orthorhombic Ti₅NbNi₆ (space group Immm) was studied in DFT-r2SCAN, where its bulk modulus K equals 176 GPa. KAlTe2 (space group P42/m) (+1.5% biaxial strain in the (001) plane) was studied in mBJ, where its electron band mass equals 1.20 m_e. Ba3SrMg4 (space group P4/mmm) was studied in r2SCAN+D3(BJ), where its N(E) within ~0.2 eV of EF equals 0.822 states/eV per atom. Within MACE-MPA-0 (machine-learned potential), rhombohedral B₅NAs₂Sb₂ (space group R3m) is found to have a V/N of 14.5 Å³ per atom. tetragonal ordered Hf₀.₅Zr₀.₅TiVRu (space group P-4m2) was studied in DFT-PBEsol (remark: not the ground state), where its formation energy per atom equals -0.24 eV per atom. rhombohedral CaSbO₃ (space group R-3) (in the CaBiO₃ lattice) was studied in HSE06+BSE, where its median optical excitation energy equals 5.492 eV. monoclinic CuBSSe (space group Cc) (biaxially strained by +1.6% in the (100) plane) was studied in TASK, where its E_onset (α = 10 μm⁻¹) equals 3.238 eV, its 589 nm reflectivity equals 24.08 %, its 589 nm refractive index equals 2.927, its extinction coefficient κ (λ = 589 nm) equals 0.001, its 193 nm refractive index equals 2.658 and its extinction coefficient κ (λ = 193 nm) equals 1.133. Within r2SCAN+rVV10, Pt2S3Te (space group P3m1) is found to have a N(E) within ~0.2 eV of EF of 0.127 states/eV per atom. Within DFT-PBEsol, tetragonal YV₂Ru₃ (space group P4/mmm) (at 3 gigapascals) is found to have a N(E) within ~0.2 eV of EF of 0.889 states/eV per atom. Within PET-OMat-S (machine-learned potential), tetragonal NbAu₆Ni (space group P4/mmm) is found to have a Voigt–Reuss–Hill shear modulus of 18.47 GPa, an E_VRH of 53.18 GPa, a second-order elastic constant C11 of 157.9 GPa, a second-order elastic constant C12 of 146.8 GPa, a second-order elastic constant C13 of 137.0 GPa and a second-order elastic constant C33 of 172.8 GPa. Within DFT-HSE06, In6Al3GaP10 (space group Pm) (-3% biaxial strain in the (100) plane) is found to have a lattice parameter a of 7.146 Å, a b-axis length of 3.926 Å, a c lattice constant of 16.24 Å, a mass per unit volume of 4.234 g/cm3, a nearest-neighbor distance averaged over all atoms of 2.398 Å and a d_min(Ga–first shell) of 2.318 Å. tetragonal Rb₂ZnSnTe₄ (space group I-42m) (under uniaxial strain of -1% in the [001] direction) was studied in DFT-PBEsol, where its reciprocal of the direction-averaged inverse hole effective mass equals 0.649 m_e, its energy relative to the unstrained structure equals 0.533 meV atom⁻¹ and its axial stress under uniaxial loading (tensile positive) equals -0.458 GPa. Within rev-vdW-DF2, VTe3 (space group P21/m) is found to have a N(E) within ~0.2 eV of EF of 0.563 states/eV per atom, a spin polarization near EF of 27.67 % and a largest single-site spin moment (m_max) of 0.593 μ_B. Within DFT-PBEsol, orthorhombic ordered Sr₀.₅Ca₀.₅MgZnGe₂ (space group C222) (under uniaxial strain of -2% in the [001] direction) is found to have an energy relative to the unstrained structure of 1.835 meV atom⁻¹ and an axial stress under uniaxial loading (tensile positive) of -1.323 GPa. Within PET-OMat-S (machine-learned potential), tetragonal Ca₂VO₄ (space group I4/mmm) is found to have a Voigt–Reuss–Hill shear modulus of 66.36 GPa, an E_VRH of 170.2 GPa, a second-order elastic constant C11 of 200.1 GPa, a second-order elastic constant C12 of 57.20 GPa, a second-order elastic constant C13 of 108.9 GPa and a second-order elastic constant C33 of 262.6 GPa. Within MACE-MPA-0 (machine-learned potential), hexagonal Cr₂MoVN₄ (space group P-6m2) (-2.25% biaxial strain in (0001), no Poisson relaxation) is found to have an energy relative to the unstrained structure of 20.51 meV atom⁻¹ and an average in-plane normal stress (+ tensile, − compressive) of -17.52 GPa.